DFT results

Formula	Symmetry	Functional	Density of states within about 0.2 eV of the Fermi energy [states/eV per atom]
Au2 Ba2 Ge4 Sb1 Sn1	#38	GGA-PBEsol	0.316